DFT results

Within DFT-r2SCAN, Ag$_2$PdY$_3$ (space group P4/mmm) (0.5 GPa) is found to have a min. optical phonon freq. at Γ (imag. as negative) of 58.15 cm⁻¹.
Ge$_3$PbSiSn$_7$ (space group P3m1) (1.5 GPa) was studied in DFT-HSE06, where its electronic density of states near the Fermi level (within about 0.4 eV) equals 0.042 states/eV per atom.
Within DFT-PBEsol, MgPbS$_4$SnZn (space group P2/m) is found to have an incompressibility of 72 GPa.
Within RPA@r²SCAN, NaLiSrSiO4 (space group I-4) is found to have a Li$_2$SrSiO$_4$–Na$_2$SrSiO$_4$ mixing energy (I$\bar{4}$2m endmembers as reference) of -13.32 meV per atom.